Computed values

Within DFT (r2SCAN), an O atom (neighbours Ga at 1.82 Å (which has 3 O), Ga at 1.85 Å (4 O), In at 2.35 Å (5 O); 2.39 Å from the defect) at an O vacancy holding one H (charge 0; as H on metal; the missing O was bonded to 2 In, 1 Ga and 1 Zn; nearest metals Zn at 1.9 Å, Ga at 1.9 Å, In at 2.0 Å, In at 2.4 Å and Zn at 3.2 Å) in amorphous InGaZnO4 quenched at 3 K/ps (remark: a learned potential made the glass; it may ionize in a larger cell; this form is never the stable one in HSE06) is found to have a N_s↑ − N_s↓ in the atom's PAW sphere of 0.003 electrons and a spin-up minus spin-down p occupancy of the atom's PAW sphere of 0.049 electrons.
Within r²SCAN + spin-orbit coupling, Nb2InC MAX phase [P63/mmc] (geometry optimized at the r²SCAN level) is found to have a ⟨v_F⟩ of 5.35 ×10⁵ m/s.
Within RPBE//rev-vdW-DF2, N(CH3)2 loss from AlH2(N(CH3)2)* to give AlH2* + N(CH3)2* on molybdenum (110) (remark: this method puts whole depositions too far uphill) is found to have a reaction energy with each species adsorbed separately of -0.04 eV.
a wurtzite AlN(0001) film sandwiched between Ti-terminated TiC(111) electrodes under short-circuit conditions (t_FE = 8 cation layers, TiC (rock salt) strained to the FE, abrupt interfaces, single domain) was studied in PBEsol in Quantum ESPRESSO on r²SCAN+rVV10 geometries (remark: the same calculation in HSE06 missed its lab check), where its conduction-band offset from the electrode Fermi level (P away from the interface) equals 1.70 eV, its n-type Schottky barrier with polarisation pointing towards the interface equals 2.44 eV, its depth of the valence-band maximum below the electrode Fermi level (P away from the interface) equals 2.53 eV and its hole barrier Φ_h at the interface with positive bound polarization charge equals 1.79 eV.
Within PBEsol ΔSCF on r²SCAN+rVV10 geometries, a surface N atom (bonded to 2 H and Si, and to Hf of the adsorbate; donating an H bond to Cl, donating an H bond to N; level with the adsorbate-free surface's top heavy atom; one of 3 alike) beside the adsorbed product of the step N-HfCl3* + NH3 → N-HfCl2(NH2)* + HCl (earlier: HfCl4 binds at N-H and loses Cl as HCl) on β-Si3N4(0001) with 6.0 NH2 and 6.0 NH per nm² (coverage 0.67 per nm²) (remark: its lab check passed, but had no case like this; the product may have lower forms) is found to have a N 1s core-electron binding energy (CEBE) from the adsorbate-free substrate's vacuum level on a scale anchored to one measured line of 402.13 eV and a N 1s binding energy shift relative to the substrate peak of 1.58 eV.
Within PBE0-D3(BJ)//ωB97X-D3(BJ), the gas-phase electron-impact dissociative ionization e + InF(NH2) → InF⁺ + NH2 + 2e (remark: not checked against measurements) is found to have a minimum energy thermochemically required for the reaction at 0 K of 10.74 eV.
Within RPBE//rev-vdW-DF2, cleavage of hydrogen from surface-bound CH2CN, with CHCN and H both staying adsorbed, on RuAl(100) terminated by aluminum (remark: not checked against measurements) is found to have a reaction energy with each species adsorbed separately of 0.16 eV.
Within DFT (r2SCAN), an O atom (bonded to 1 Ga and 3 Zn at 1.91 to 2.16 Å) in amorphous multicomponent oxide with In, Ga and Zn cations in a mole ratio of 2:1:2 (no defects, quench #2) (remark: such values missed their lab check; a learned potential made the glass) is found to have a C_Q(¹⁷O) of -1.97 MHz and a η_Q of 0.85.
Within a collision-limit estimate on CCSD(T)//PBE0-D3(BJ), the gas-phase reaction AuCl(thf) → AuCl + THF (thf: tetrahydrofuran) (remark: not checked against measurements) is found to have a maximum possible log10 k∞ at 200 °C, k∞ in s⁻¹ of 2.1, a maximum possible log10 k∞ at 300 °C, k∞ in s⁻¹ of 4.8 and a maximum possible log10 k∞ at 400 °C, k∞ in s⁻¹ of 6.7.
Within PBEsol on rescaled RPBE geometries, the H–vacancy complex in Ni [Fm-3m] (ferromagnetic, H with 5 Ni neighbors, vacancy formation included, H referenced to gas-phase H2) (remark: not checked against measurements) is found to have a dissolution energy neglecting zero-point vibrations of 1.23 eV and an energy of solution E_sol corrected for zero-point vibrations using RPBE frequencies of 1.23 eV.
Within rev-vdW-DF2, adsorbed CHCHCHCCH on Ni–Si-terminated NiSi(010) (lattice constants ordered b < a < c) is found to have a shortest C–Si bond length between adsorbate and surface of 1.84 Å, a shortest C–Ni bond length between adsorbate and surface of 2.28 Å, a longest C-H bond length in the adsorbate of 1.12 Å and a longest C-C bond length in the adsorbate of 1.47 Å.
rutile TiO2 with 1 Mg for Ti and 1 O vacancy in 8 formula units (lowest arrangement found, (110) film at -2% biaxial strain, space group Cm, the ideal rutile cell's axes a ≤ b) was studied in DFT (PBEsol) (remark: the same calculation in PBEsol on the r2SCAN+rVV10 structure missed its lab check; for one orientation of the dopants), where its a-axis high-frequency permittivity ε_∞ equals 5.85, its optical dielectric constant along the b axis equals 5.85 and its optical dielectric constant along the c axis equals 6.64.
Within ωB97M-V/SMD//B3LYP-D4, the hydrolysis of the Si–Cl bond of SiCl3-Cl in water (3 additional explicit water molecules, pure water, associative mechanism) (remark: this method missed its lab check) is found to have a ΔG‡(25 °C, largest rise from reactants or any earlier minimum) of 46.2 kJ mol⁻¹ and a base-10 logarithm of the per-bond Eyring rate (s⁻¹) in neat water at 25 °C of 4.7.
Within r²SCAN-D4//ωB97X-D3(BJ), the gas-phase electron-impact dissociative ionization GeF3Cl + e⁻ → F⁺ + GeF2Cl + 2e⁻ (remark: not checked against measurements) is found to have a minimum energy thermochemically required for the reaction at 0 K of 22.64 eV.
the gas-phase ion-pair formation e⁻ + IrH(PF3)2 → Ir(PF3)2⁺ + H⁻ + e⁻ was studied in r²SCAN-D4//ωB97X-D3(BJ) (remark: not checked against measurements), where its minimum energy thermochemically required for the reaction at 0 K equals 10.05 eV.
A Ta atom (bonded to 1 O at 2.02 Å and 5 N at 2.14 to 2.34 Å; bonded to the added O; 4.3 Å into the electrode from the electrode's outer plane) at interstitial O (3.3 Å into the electrode from the electrode's outer plane) in a stack of amorphous Al2O3 film with TaN(001) top and bottom electrodes and 4.8 × 10¹⁴ cm⁻² of extra oxygen was studied in r²SCAN ΔSCF (remark: atoms' shifts narrowly missed their lab check; one small model of the interface; the stack has a lower, rebuilt form; includes a wider rearrangement of the stack), where its Ta 4f binding energy shift with respect to the same atom without the defect equals 0.08 eV.